When Ba₃AuAg₃(001) (#12) (film thickness 15.9 Å) is calculated with optB88-vdW (remark: doubtful: it includes the strain energy of another functional's geometry), the surface formation energy is 0.5 J/m^2.

When ZrPd₂Ag(110) (#123) (film thickness 7.3 Å) is calculated with vdW-DF-cx (remark: doubtful: it includes the strain energy of another functional's geometry), the surface formation energy is 1.7 J/m^2.

We ran SevenNet-0 (machine-learned potential) on the (11-20) surface of Mg4Pt2GaGe (P-6m2) (10.9 Å film) and found that its surface formation energy is 0.8 J/m^2.

We ran r²SCAN on W₂Co(101) (#140) (film thickness 9.2 Å) and found that its surface formation energy is 3.6 J/m^2.

When CsAcS₂(112̄0) (#166) (film thickness 8.9 Å) is calculated with r²SCAN, the surface formation energy is 0.6 J/m^2.

We ran HSE on the (110) surface of Rh4Co (I4/m) (8.3 Å film) (remark: doubtful: it includes the strain energy of another functional's geometry) and found that its surface formation energy is 2.2 J/m^2.

When NbCu₂(101̄0) (#194) (film thickness 8.4 Å) is calculated with r²SCAN, the surface formation energy is 2.0 J/m^2.

When TiPo(101̄0) (#194) (film thickness 12.9 Å) is calculated with HSE (remark: doubtful: it includes the strain energy of another functional's geometry), the surface formation energy is -0.3 J/m^2.

We ran r²SCAN on the (001) surface of CaTiF6 (Fm-3m) (16.5 Å film) and found that its surface formation energy is 0.3 J/m^2.

We ran MACE-MPA-0 (machine-learned potential) on LaCoPdSb₂(110) (#129) (film thickness 4.5 Å) and found that its surface formation energy is 0.7 J/m^2.

We ran r2SCAN+SOC on TiTa₄Mo₅(101) (#123) (film thickness 9.4 Å) (remark: doubtful: it includes the strain energy of another functional's geometry) and found that its surface formation energy is 3.2 J/m^2.

We ran r²SCAN on La₂NiSb(010) (#62) (film thickness 11.2 Å) and found that its surface formation energy is 1.1 J/m^2.

When Be₂Ru(101̄0) (#194) (film thickness 7.5 Å) is calculated with HSE03 (remark: doubtful: it includes the strain energy of another functional's geometry), the surface formation energy is 3.1 J/m^2.

We ran vdW-DF-C09 on the (110) surface of LiBi (P4/mmm) (7.1 Å film) (remark: doubtful) and found that its surface formation energy is 0.6 J/m^2.

We ran GGA-PBEsol on the (010) surface of Ni3Sn2Sb2 (Cm) (10.1 Å film) and found that its surface formation energy is 1.0 J/m^2.

When Y₂Pt₃Cu(101̄0) (#194) (film thickness 14.1 Å) is calculated with optB88-vdW (remark: doubtful: it includes the strain energy of another functional's geometry), the surface formation energy is 1.8 J/m^2.

We ran TM on the (10-11) surface of W6Ag (R-3) (7.8 Å film) (remark: doubtful: it includes the strain energy of another functional's geometry) and found that its surface formation energy is 3.7 J/m^2.

We ran GGA-PBEsol on Na₂HgSe₂(110) (#139) (film thickness 9.0 Å) and found that its surface formation energy is 0.2 J/m^2.

When Ag₃Cu(112̄0) (#166) (film thickness 12.7 Å) is calculated with EAM (force field), the surface formation energy is 1.0 J/m^2.

We ran GGA-PBEsol on Nb₂MoGe₆(001) (#21) (film thickness 13.4 Å) and found that its surface formation energy is 1.8 J/m^2.

We ran r²SCAN on Pt₈Ge(001) (#139) (film thickness 4.0 Å) and found that its surface formation energy is 1.8 J/m^2.

We ran r²SCAN on rutile-type WO₂(101) (film thickness 7.1 Å) and found that its surface formation energy is 1.7 J/m^2.

When Ag₂Al(100) (#129) (film thickness 5.7 Å) is calculated with r2SCAN+SOC, the surface formation energy is 0.9 J/m^2.

When Ti (phase not stated) is measured, the mean surface energy is 1.69 J/m² (at melting point). We ran DFT-LDA on Ti(101̄1) (#191) (film thickness 6.8 Å) (remark: doubtful: it includes the strain energy of another functional's geometry) and found that its surface formation energy is 2.3 J/m^2.